Computed values

compound	case	method	remark	result
Ir(211) surface reaction cyclo[CH(O)CH₂CH₂CHCHCH₂CH₂CH]* → 1,5-cyclooctadiene* + O*	cod: 1,5-cyclooctadiene	RPBE//rev-vdW-DF2	not checked against measurements	reaction energy at infinite separation of the adsorbed species -1.04 eV
bare (110) face of molybdenum	reaction MoCl5 → MoCl4* + Cl* at a full inhibitor layer of CF3COOH (bound by CF3COOH → C2OF3* + O* + ½ H2; 3.9 per nm²), less one molecule per cell,, supercell area of 1.54 nm²	rev-vdW-DF2//r2SCAN+rVV10	not checked against measurements; the inhibitors move aside, over an unknown barrier	ΔE, separated reactants → adsorbed products -1.61 eV
β-Si3N4(0001) with 6.0 OH and 6.0 NH per nm²	reaction O-H* + MoCp2H2 → O-MoH(C5H5)2* + H2 (MoCp2H2 = bis(cyclopentadienyl)dihydridomolybdenum), 1.50 nm² cell	optB88-vdW//r2SCAN+rVV10	not checked against measurements; the slab has a lower form	ΔE, separated reactants → adsorbed products -0.82 eV; overall reaction energy, separated reactants to separated products -0.72 eV; product desorption energy 0.10 eV
Si(100)-(2×1), with one H on each dimer atom, carrying the product of Mo(CO)6 → Mo(CO)5* + CO	reaction Mo(CO)5* + H2 → Mo(CO)4(H2)* + CO, 1.18 nm² cell	rev-vdW-DF2//r2SCAN+rVV10	not checked against measurements	ΔE, separated reactants → adsorbed products 1.03 eV; overall reaction energy, separated reactants to separated products 1.13 eV; product desorption energy 0.10 eV
CoCl₂(a) → CoCl(a) + Cl(a) on CoAl(110)-Al/Co	-	RPBE//rev-vdW-DF2	this method puts whole depositions too far uphill; the program warned about an electronic state	reaction energy at infinite separation of the adsorbed species -0.81 eV
the reaction CHCCH* → CHCC* + H* on N-terminated ε-TaN(10-11)	-	rev-vdW-DF2	not checked against measurements	reaction energy at infinite separation of the adsorbed species -0.18 eV
*CH₃C(CH)OH → *CH₂C(CH)OH + *H over Ru(101̄1)	-	rev-vdW-DF2	not checked against measurements	reaction energy at infinite separation of the adsorbed species -0.39 eV
fragmentation of the adsorbed aluminum amidinate Al(Me-amd)(CH₃)₂ into adsorbed Al(Me-amd)(CH₃) and adsorbed CH₃ on NiAl(110) terminated by a plane of aluminum and nickel atoms	Me-amd: N,N'-dimethylacetamidinate	r2SCAN+rVV10//rev-vdW-DF2	this method puts whole depositions too far uphill	reaction energy at infinite separation of the adsorbed species -0.10 eV
bare TiN(100)	reaction ZrCl4 → ZrCl3* + Cl*, 1.16 nm² cell	rev-vdW-DF2//r2SCAN+rVV10	not checked against measurements	ΔE, separated reactants → adsorbed products -2.03 eV
amorphous SiO₂ surface with an OH density of 4.1 nm⁻²	reaction O-[C4H12NSi]* + Ti(NMe2)4 → O-Ti(NMe2)3* + [C4H12NSi]NMe2 (Ti(NMe2)4 = tetrakis(dimethylamido)titanium) at a full inhibitor layer of bis(dimethylamino)dimethylsilane (bound by SiMe2(NMe2)2 + H* → SiC4H12N* + C2H7N; 2.1 per nm²), supercell area of 1.45 nm²	ωB97M-V//r2SCAN+rVV10	not checked against measurements; one patch of a glass that a learned potential made; the slab has a lower form	ΔE, separated reactants → adsorbed products 0.22 eV; overall reaction energy, separated reactants to separated products -0.31 eV
bare (111) face of copper	reaction HCOOH → O2CH* + H* (by O-H scission), supercell area of 0.88 nm²	r2SCAN+rVV10	not checked against measurements	ΔE, separated reactants → adsorbed products -1.17 eV
the reaction AlH2* + CuCl* → AlH2Cl* + Cu* on Al-terminated θ-CuAl2(001)	-	r2SCAN+rVV10//rev-vdW-DF2	this method puts whole depositions too far uphill; the surface itself rearranges	reaction energy at infinite separation of the adsorbed species -0.25 eV